Simulation summary

Calculations on hexagonal SiO₂ (silicon dioxide) (space group P6₂22, hexagonal) (+3% biaxial strain in the (11-20) plane, other dimensions held) with DFT-PBE yield an average in-plane stress (tensile positive) of 8.421 GPa. Calculations on hexagonal ZnSe (zinc(II) selenide) (space group P6₃mc, hexagonal) (on the lattice of ZnS) with HSE06@PBE yield a calculated VBM–CBM gap of 3.2 eV. Experimentally, unstrained ZnSe (F-43m) has a band gap of 2.8 eV (bulk). With RPBE, we obtain for rhombohedral Y₂Sc₂InN₅ (space group R3m, rhombohedral) (-1.5% uniaxial strain along [0001]) a directional harmonic mean hole mass ⟨1/mh*⟩⁻¹ of 0.599 mₑ. Calculations on rock-salt tin monotelluride (space group Fm3̄m, cubic) (-1.5% biaxial strain in the (001) plane) with SevenNet-0 (machine-learned potential) yield a frequency of the lowest Γ-point optical mode (negative values denote imaginary frequencies) of 14.11 cm^-1. Calculations on orthorhombic HfZr₃Se₈ (space group Cmmm, orthorhombic) with PET-OMat-S (machine-learned potential) (remark: doubtful: it relaxed to a cell whose proportions differ from the given one's by over 8%) yield a volume of 24 Å^3/atom. With DFT-PBE, we obtain for Ti₂CSn MAX phase (space group P6₃/mmc, hexagonal) (+2.25% shear strain between [11-20] and [1-100]) a strain energy per atom of 1.957 meV/atom and a σ_shear of 1.898 GPa. Calculations on AlCu2InO4 (space group P-3m1) with MACE-MPA-0 (machine-learned potential) yield a frequency of the lowest Γ-point optical mode (negative values denote imaginary frequencies) of 48.40 cm^-1. With DFT-PBE, we obtain for rhombohedral CdZnSeTe (space group R3m, rhombohedral) (+2.4% biaxial strain in the (10-10) plane) a frequency of the lowest Γ-point optical mode (negative values denote imaginary frequencies) of -103.2 cm^-1. Calculations on Pb3SeTe2 (space group C2/c) with MACE-MPA-0 (machine-learned potential) yield a volume of 34 Å^3/atom. With PBE+U, we obtain for cubic NiZrF₆ (space group Fm3̄m, cubic) a B0 of 94 GPa. With DFT-PBEsol, we obtain for orthorhombic TiW₂ (space group Fmmm, orthorhombic) a frequency of the lowest Γ-point optical mode (negative values denote imaginary frequencies) of 119.9 cm^-1. With DFT-r2SCAN, we obtain for MgSn3Cd2O6 (space group P4mm) (at 1.5 GPa) a me* of 1.22 mₑ. With DFT-PBEsol, we obtain for monoclinic WCrO₆ (space group P2₁, monoclinic) (+3.6% shear strain between [001] and [100]) a mean nearest-neighbor separation of 1.714 angstrom, a shortest center-to-vertex distance in the W coordination polyhedron of 1.783 angstrom and a longest W–X distance (X = first-shell neighbor) of 2.141 angstrom. Calculations on rock-salt calcium monoselenide (space group Fm3̄m, cubic) (+1.12% shear strain between [001] and [110]) with DFT-r2SCAN yield a strain energy per atom of 0.281 meV/atom and a σ_shear of 0.333 GPa. With LAK, we obtain for orthorhombic HfGeSi₂O₈ (space group Immm, orthorhombic) (remark: without LO-TO splitting) a highest Γ-point phonon frequency of 938 cm^-1. Calculations on tetragonal RbNaH₂ (space group P4/mmm, tetragonal) with PBE0 yield a calculated VBM–CBM gap of 3.7 eV. Calculations on hexagonal B₂NP (space group P6̄m2, hexagonal) with rev-vdW-DF2 yield a GH of 43.71 GPa, a Young's modulus (Voigt–Reuss–Hill average) of 113.0 GPa, a second-order elastic constant C11 of 438.1 GPa, a second-order elastic constant C12 of 229.1 GPa, a second-order elastic constant C13 of 0.25 GPa and a second-order elastic constant C33 of 33.18 GPa. With DFT-r2SCAN, we obtain for rutile hafnium dioxide a calculated VBM–CBM gap of 4.5 eV. In the lab, HfO2 (phase not stated) shows a band gap of 5.6 eV (approximate, gate dielectric). With DFT-PBE, we obtain for monoclinic ZrTi₃N₄ (space group C2/m, monoclinic) (+1.5% uniaxial strain along [001], other dimensions held) a density of states within about 0.2 eV of the Fermi energy of 0.425 states/eV per atom, a strain energy per atom of 3.019 meV/atom and a tension-positive uniaxial stress of 6.331 GPa. With LAK, we obtain for Sr2HfNbO6 (space group P4/mmm) a density of states within about 0.2 eV of the Fermi energy of 0.245 states/eV per atom. With DFT-PBEsol, we obtain for cubic Ag₃In (space group Pm3̄m, cubic) (on the lattice of Cd3In) (remark: without LO-TO splitting) a highest Γ-point phonon frequency of 74 cm^-1. With DFT-HSE06, we obtain for tetragonal NaCuSe (space group P4/nmm, tetragonal) (+1.2% uniaxial strain along [110]) a calculated VBM–CBM gap of 1.3 eV. Calculations on cubic perovskite lanthanum titanium trioxide (-2.4% biaxial strain in the (001) plane) with DFT-r2SCAN yield a density of states within about 0.2 eV of the Fermi energy of 0.383 states/eV per atom and an average in-plane stress (tensile positive) of -9.800 GPa. Calculations on TiSiO4 (space group P2) with DFT-PBEsol (remark: without LO-TO splitting) yield a highest Γ-point phonon frequency of 1145 cm^-1.